Simulation summary

Crystal & Symmetry & System & Functional & Remark & Result \\
\hline
(0001) surface of β-Si$_3$N$_4$ terminated by F (6.0 nm⁻²) and NH (6.0 nm⁻²) & - & etch step (*N)SiF3 + HCl(g) → *NH + SiClF3(g) (HCl breaking the last Si-N back bond; once the site has reacted with 2 HF), 1.50 nm² surface cell & transition-state theory on HSE06-D3(BJ)//r2SCAN+rVV10 with a CCSD(T) cluster correction & r2SCAN+rVV10 missed its lab check on barriers & log₁₀ of the barrier-crossing rate (s⁻¹ per free site) from the gas phase at 25 °C and 1 Torr -20.5; log₁₀ of the barrier-crossing rate (s⁻¹ per free site) from the gas phase at 250 °C and 1 Torr -10.7; log₁₀ of the barrier-crossing rate (s⁻¹ per free site) from the gas phase at 600 °C and 1 Torr -5.5; log10 k (k in s⁻¹, reaction from the adsorbed state, 25 °C) -15.7; log10 k (k in s⁻¹, reaction from the adsorbed state, 250 °C) -4.3; log10 k (k in s⁻¹, reaction from the adsorbed state, 600 °C) 1.7 \\
gaseous Ir(CH3N(CH3)NH)F5 & - & - & ωB97X-D3(BJ) & spin-contaminated & electric dipole magnitude 13.17 D \\
elemental tantalum & Im$\bar{3}$m & P trapped at a vacancy, P coordinated by 14 Ta & r2SCAN meta-GGA & - & P LVM energy (lowest of 3 modes, fixed host) 18 meV; second-lowest of the three local vibrational mode energies of P (host atoms fixed) 18 meV; ħω_max of the three P modes (fixed host) 18 meV \\
the gas-phase ligand exchange SiH2I2 + BBr3 → SiHBrI2 + BHBr2 & - & - & CCSD(T)//ωB97X-D3(BJ) & not checked against measurements; its basis overbinds saddles with such heavy atoms, so the barrier is probably too low & singlet TS enthalpy relative to isolated reactants (T = 298 K) 76.6 kJ mol⁻¹ \\
Ru(Me-amd)2(CO)2 adsorbed on Ru(10-15) precovered with 5.9 Si per nm² & - & 1.69 nm² cell, Me-amd: N,N'-dimethylacetamidinate & optB88-vdW//rev-vdW-DF2 & the same calculation in rev-vdW-DF2 missed its lab check on clean surfaces; an adsorbed state may be short-lived; the clean surface was searched harder than the layer; it binds differently on the clean surface & weakening of adsorption relative to the clean surface (positive if weaker) 2.86 eV \\
bare Ir(111) & - & band of the skeletal bend at CH bonded to two C and Ir (mixed with the bend of IrH bonded to 9 Ir; the 3rd highest in wavenumber of 3 such; 2 modes per cell) at the reacting site before the step C5H5* + H* → CpH (earlier: CpH dissociates at a bond to H), 1.0 nm² cell & r2SCAN+rVV10 & not checked against measurements & infrared band strength per cell for out-of-plane polarisation 0.0 km/mol \\
nitrided SiO$_2$ on Si$_{0.75}$Ge$_{0.25}$(110) pseudomorphically strained to Si & - & O atom (bonded to 2 Si at 1.61 to 1.66 Å with an angle of 145°; 3.4 Å from the defect's centre; 0.5 Å into the amorphous SiO2 from the interface) at a Si dangling bond (backed by two Si and one Ge) (charge 0; spin moment 1 μB; 1.0 Å into the Si0.75Ge0.25 from the interface) in a stack & PBEsol ΔSCF on HSE06 geometries & atoms' shifts narrowly missed their lab check; one small model of the interface; the mean of any spin-split line & core-level shift (CLS) of O 1s from its mean binding energy inside the pristine (defect-free) amorphous SiO$_2$ -0.75 eV \\
(111) surface of β-PbF$_2$ & - & reaction Pb* + 2 F* + 2 NH3(g) → Pb vacancy + PbF2(NH3)2(g) at a top Pb atom (originally bonded to 7 F), 1.35 nm² surface cell & ωB97M-V//r2SCAN+rVV10 & not checked against measurements; the vacancy's form may be peculiar to r2SCAN+rVV10 & ΔE$_{overall}$ per atom removed 1.33 eV \\
bare anatase TiO2(101) & - & N atom (in C4H12HfN2; bonded to 2 C and Hf) of the adsorbed product of the step Hf(NMe2)3* → Hf(NMe2)2* + NMe2* (earlier: Hf(NMe2)4 dissociates at its bond to NMe2), coverage 0.86 per nm² & HSE06 ΔSCF on r2SCAN+rVV10 geometries & not checked against measurements; the product may have lower forms & core-level shift (CLS) of N 1s referenced to the N atom with 2 C and one Hf as nearest neighbors in an isolated Hf(NMe2)4 molecule -0.02 eV \\
a-InGaO (In:Ga = 1:1) & - & Ga atom (bonded to 4 O; 2.98 Å from the defect) at interstitial H (charge -1; as H on metal; nearest metals Ga at 1.5 Å, Ga at 2.6 Å, Ga at 2.9 Å, In at 2.9 Å and Ga at 3.0 Å) & HSE06 on r2SCAN geometries & such values missed their lab check; a learned potential made the glass; usually not the lowest form at this charge; includes a lasting rearrangement of the glass & quadrupole interaction constant C_Q of the ⁷¹Ga nucleus -13.5 MHz \\
aluminium nitride & - & substitutional oxygen impurity at the nitrogen site paired with a substitutional scandium impurity at the aluminum site, charge 0, spin 1/2, about C1 symmetry, nucleus: Al with 3 N at 1.89 to 1.92 Å and 1 O at 1.96 Å, 2.94 Å from the atom with the most spin & DD-PBE0 on HSE06 geometries & - & e²qQ/h of ²⁷Al 9.25 MHz; net unpaired spin inside the atomic Voronoi polyhedron 0.190 electrons \\
the aqueous cleavage of the Ge-O bond of Ge(GeH3)3-OGeH3 (a cluster model of germanium's native oxide) by HF with H3O⁺ & - & 3 further explicit waters, etchant at 1 mol/L, its parts already together, associative path & ωB97M-V/SMD//B3LYP-D4 & this method missed its lab check & ΔG$_{TS1}$ referenced to the separate reactants (Ge–F bond making and H transfer, T = 25 °C) 8.9 kJ mol⁻¹; ΔG of the adduct intermediate with respect to the separate reactants at 25 °C -1.4 kJ mol⁻¹; G$_{rel}$ of the product complex (25 °C, reference: infinitely separated reactants) -6.4 kJ mol⁻¹ \\
a-InZnO (In:Zn = 1:2) & - & Zn atom (neighbours O at 1.85, 1.90 and 1.91 Å; nearest metal Zn at 3.03 Å), non-defective cell, melt-quench realization 7 & r2SCAN meta-GGA & not checked against measurements; a learned potential made the glass & Zn 1s binding energy shift without final-state effects, relative to the Zn average in the defect-free film 0.44 eV \\
amorphous HfO$_2$ with one added La atom & - & E$_F$ at midgap & PBEsol on r2SCAN geometries & not checked against measurements; a learned potential made the glass & equilibrium charge state 3 e \\
4H-carborundum & P6$_3$mc & substitutional boron impurity at the silicon site paired with a substitutional sulfur impurity at the carbon site, 4H polytype, charge 0, spin 1/2, on the hexagonal site of C and the hexagonal site of Si, about Cs symmetry, nucleus: Si with 3 C at 1.83 to 1.84 Å and 1 S at 2.23 Å, with the most spin & HSE06 hybrid DFT & the cell is far too small for this state; sensitive to the k-mesh; the isotropic part lacks core polarization & isotropic hyperfine constant a(²⁹Si) -25.6 MHz; anisotropic ²⁹Si hyperfine constant b (A∥ = a + 2b) -14.6 MHz \\
Co impurity at the coincidence interface of (110)-oriented Mo and (0001)-oriented Ru & - & most favourable solute site, one atom per 1.05 nm² of interface, 15:16 surface-cell matching, twisted by 24.7°, Ru lattice strained 3% and 0.9% & r2SCAN meta-GGA & an idealized interface, with no sites tried inside the Ru & smallest Co-Ru spacing around the Co solute 2.46 Å; smallest Co-Mo spacing around the Co solute 2.57 Å; QTAIM charge of the Co solute -0.26 e; magnetic moment of the Co solute (Hirshfeld) 1.73 μB; Voronoi polyhedral volume of the Co solute atom 15.1 Å³ \\
HfSiO4 & I41/amd & Si on Hf's site next to a vacancy of Hf, charge 0, spin 1, about C1 symmetry, nucleus: Hf with 8 O at 1.98 to 2.38 Å, 3.98 Å from the atom with the most spin & DD-PBE0 on HSE06 geometries & - & net unpaired spin inside the atomic Voronoi polyhedron -0.008 electrons \\
a-InZnO (In:Zn = 2:1) & - & O atom (neighbours Zn at 1.97 Å (which has 4 O), In at 2.02 Å (5 O), Zn at 2.04 Å (5 O); 3.74 Å from the defect) at an O vacancy (charge 0; the missing O was bonded to 1 In and 3 Zn; nearest metals Zn at 1.9 Å, In at 2.2 Å, Zn at 2.3 Å, Zn at 2.3 Å and In at 3.3 Å), smeared by 1 eV, energy axis anchored to the peak position measured for ZnO & r2SCAN with a full core hole & such values missed their lab check; a learned potential made the glass; includes a lasting rearrangement of the glass & O K-edge XANES onset energy at σ = 0.25 Mb 530.79 eV; centre of gravity of the oxygen K-edge X-ray absorption spectrum over 528–548 eV 538.32 eV; energy of the 1st of 3 peaks in the oxygen K-edge X-ray absorption spectrum 532.6 eV; O K-edge XAS peak position (peak 2 of 3) 534.9 eV; position of the 3rd of 3 oxygen K-edge X-ray absorption peaks 541.2 eV \\
bare tetragonal SrTiO3(001), SrO-ended & - & ordered monolayer of the thiol C10H5F17S (R-SH → RS* + H*, R = 1H,1H,2H,2H-perfluorodecyl, H* on a surface anion), 3.3 molecules per nm², 1 per cell & BEEF-vdW on rev-vdW-DF2 geometries & not checked against measurements & reaction energy per molecule relative to the uncoated surface and gas-phase molecules (negative = favorable) -1.98 eV \\
transition state of the gas-phase ligand exchange Ru(CH2CHCH2)2(cod) + AlCl3 → Ru(CH2CHCH2)(cod)Cl + Al(CH2CHCH2)Cl2 & - & singlet path, step 1 of 2; cod: 1,5-cyclooctadiene & ωB97X-D3(BJ) & - & imag. freq. (abs. value) 86 1/cm; Hirshfeld fragment charge (first reactant) 0.42 e \\
gallium mononitride & - & substitutional manganese impurity at the gallium site paired with a vacancy on the nitrogen sublattice, spin magnetic moments of 4 and 3 μB in charge states +3 and +2, respectively & HSE06 + one-dimensional multiphonon theory & the repulsion is overstated; such values missed their lab check badly, and real capture can be far faster & σ$_p$ (direct multiphonon, 300 K, q = +2) 7.7e-20 cm²; σ$_p$ (direct multiphonon, 150 K, q = +2) 2.1e-21 cm²; σ$_p$ (direct multiphonon, 450 K, q = +2) 3.9e-19 cm²; hole capture coefficient C$_p$ at 300 K by direct multiphonon capture, initial charge state +2 7.8e-13 cm³/s; activation energy of the hole capture cross section near 300 K for charge state +2 0.12 eV \\
homogeneous gas-phase protolytic reaction between BCl(CH$_3$)$_2$ and HCl producing BCl$_2$CH$_3$ and CH$_4$ & - & - & CCSD(T)//ωB97X-D3(BJ) & the same calculation in ωB97M-V missed its lab check on activation energies & singlet TS enthalpy relative to isolated reactants (T = 298 K) 110.0 kJ mol⁻¹ \\
Ga_i near the a-HfO$_2$/a-In$_3$GaZn$_2$O$_8$ interface & - & 3.5 Å into the amorphous HfO2 from interface 1, bonded to 5 O at charge +3, bonded to 1 Hf + 3 O at charge +1 & r2SCAN meta-GGA & one site in one model; shallow levels aren't counted & stable charge state across the a-In$_3$GaZn$_2$O$_8$ band gap 3 e \\
deposition of solid Pt by Pt(CH$_2$CHCH$_2$)$_2$(g) + H$_2$O$_2$(g) → Pt(s) + 2 CH$_2$CCH$_2$(g) + 2 H$_2$O(g) & - & - & ωB97M-V with measured sublimation enthalpies & this method missed its lab check & enthalpy change of the reaction at 298 K -2.37 eV \\
monoclinic ZrO2 & P21/c & Mg on Zr's site next to Ta on Zr's site, charge -2, spin 1/2, about C1 symmetry, nucleus: Zr with 7 O at 2.07 to 2.26 Å, 3.47 Å from the atom with the most spin & HSE06 hybrid DFT & - & net unpaired spin inside the atomic Voronoi polyhedron 0.014 electrons; PAW-sphere s spin population of the atom 0.002 electrons; d-orbital spin population in the atom's PAW sphere 0.010 electrons \\
Mo(110)/m-HfO$_2$(010)/Mo(110) (+5.6 O/nm²) & - & Mo atom (bonded to 2 O at 2.06 to 2.09 Å and 9 Mo at 2.64 to 3.48 Å; bonded to the added O; in the electrode's outer plane) at interstitial O (1.5 Å outside the electrode's outer plane) in a stack & PBEsol ΔSCF on r2SCAN geometries & atoms' shifts narrowly missed their lab check; one small model of the interface & ΔE$_B$(Mo 3d) relative to the same atom in the defect-free system 0.30 eV; Mo 3d binding-energy shift excluding final-state screening, vs. the same atom with no defect 0.34 eV; core-hole screening contribution to the Mo 3d shift with respect to the same atom in the absence of the defect -0.04 eV \\
Mo migration along the Ti-terminated Ir(111)/TiN(111) coincidence interface & - & 16:13 coincidence cell, rotation angle 13.9°, TiN strained by 0.8% and 0.8% & r2SCAN meta-GGA & this method missed its lab check; an idealized interface; metastable, as the host can rebuild around the defect & Q = E$_f$ + E$_m$ along [$\bar{1}$01] (E$_f$ = 0 if no defect must form) 4.13 eV; Q = E$_f$ + E$_m$ along [1$\bar{2}$1] (E$_f$ = 0 if no defect must form) 4.13 eV; change in diffusion activation energy from bulk to boundary (direction of lowest activation energy) -0.50 eV; difference between grain-boundary and bulk activation energies plus segregation energy (lowest-barrier direction) -0.27 eV \\
amorphous mixed oxide of indium, gallium and zinc in the atomic proportions 3:1:1 & - & O atom (bonded to 1 In, 1 Ga and 1 Zn; 2.36 Å from the defect) at an O vacancy (charge +2; the missing O was bonded to 2 In and 1 Ga; nearest metals Ga at 2.1 Å, In at 2.2 Å, In at 2.3 Å, In at 3.2 Å and Zn at 3.3 Å) & r2SCAN meta-GGA & such values missed their lab check; a learned potential made the glass; includes a lasting rearrangement of the glass & ¹⁷O quadrupole coupling constant (C_Q) 5.52 MHz; η$_Q$ 0.05 \\
bond-breaking step that turns adsorbed HfBr$_4$ into adsorbed HfBr$_3$ plus bromine adatom on Hf/N-terminated HfN(100) & - & - & rev-vdW-DF2 & this method puts whole depositions too far uphill & surface reaction energy ΔE, each adsorbate in its own cell 0.69 eV \\
ZrO$_2$ (Pca2₁) doped with Ti at 12.5% of the cation sublattice & - & biaxially strained (0%) (111) film, single Zr$_{28}$Ti$_4$O$_{64}$ SQS, coherent polarization reversal by exchange of the polar and nonpolar spacer layers & r2SCAN+rVV10 & not checked against measurements & polarization switching barrier 31.4 meV per formula unit; energy of the polarization-reversed state with respect to the starting state, for a fixed dopant arrangement -0.6 meV per formula unit; spontaneous polarization P$_s$ (half the switched charge along c) 50.1 μC cm⁻²; spontaneous polarization in the film thickness direction 29.2 μC cm⁻² \\
parallel bilayer of CdI2-type ZnCl2 on HfS2 in AbC CaB stacking & - & stacking listed bottom to top, anions in uppercase, layers strained to a common in-plane lattice constant & r2SCAN+rVV10 & not checked against measurements & stacking energy relative to AbC AbC 58.73 meV per unit cell; interlayer spacing d (between the facing atomic planes) 3.636 Å; electrostatic potential offset between vacuum plateaus (top minus bottom) 80.7 mV \\
elemental silicon & - & substitutional germanium paired with the silicon self-interstitial, N↑ − N↓ equivalent to 1 μB at q = +1 and 0 μB at q = 0, higher-lying local minimum at q = 0 & HISS & one charge is never the lowest (negative U); it has rearranged away from the named sites; the carrier changes its orbital on the way; one vibration describes it poorly; such barriers missed their lab check, and real ones can be far lower & Marcus-theory energy barrier to electron capture, initial charge +1 0.02 eV; Marcus hole-capture barrier, q = 0 0.30 eV \\